Computed values

Within RS-DDH, a neutral F vacancy (site 2 of 2) in Li2PbF6 [R3] (36-atom cell) is found to have a computed gap between the highest occupied and lowest unoccupied levels of 3.990 eV, a total spin moment m_s of the cell of 1 Bohr magnetons and a maximum spin magnetic moment on a single atom of 0.217 Bohr magnetons. Na substituting for Hg in zinc-blende HgSe [F-43m] (1 in 16) was studied in HSE06, where its computed gap between the highest occupied and lowest unoccupied levels equals 0.000 eV. CrF₅ [Pbcm] was studied in HSEsol, where its computed gap between the highest occupied and lowest unoccupied levels equals 2.853 eV and its maximum spin magnetic moment on a single atom equals 0.900 Bohr magnetons. Within HSE06, Nb_{Ba} in RuLaBa₂O₆ [R3̄] (1 in every 8 substituted) (remark: not the ground state) is found to have a computed gap between the highest occupied and lowest unoccupied levels of 1.027 eV, a total spin moment m_s of the cell of 9 Bohr magnetons and a maximum spin magnetic moment on a single atom of 2.081 Bohr magnetons. Within WC, Teᵢ× in Ge₆SSe₄Te [P1] (periodic cell with 24 atoms) is found to have a computed gap between the highest occupied and lowest unoccupied levels of 0.000 eV. Sn_{Bi} (6-fold site) in pilsenite (Bi₄Te₃) (1 in every 16 substituted) was studied in HSE06, where its computed gap between the highest occupied and lowest unoccupied levels equals 0.000 eV. Within HSE06, Au_{Ti} in orthorhombic TiBaO₃ (1 in every 6 substituted) is found to have a computed gap between the highest occupied and lowest unoccupied levels of 1.790 eV, a total spin moment m_s of the cell of 1 Bohr magnetons and a maximum spin magnetic moment on a single atom of 0.401 Bohr magnetons. Within HSE06, Ag substituting for Sn in Pb2SnSSe2 [P-3m1] (1 in 4) is found to have a computed gap between the highest occupied and lowest unoccupied levels of 0.000 eV.